DFT results

sapphire (Al2O3), H–F complex (H_i–F_O), net spin 0 μB at charge +2 and 1 μB at charge +1, in a metastable form at charge +2 by HSE06 hybrid DFT (remark: one charge is never the lowest (negative U); the pair isn't bound at some charges; such values missed their lab check) => reorganization energy in charge state +2, from the optimized geometry of charge state +1 4.53 eV